DFT results

BiOS (I4/mmm, tetragonal); QSGW; calculated band gap: 1.56 eV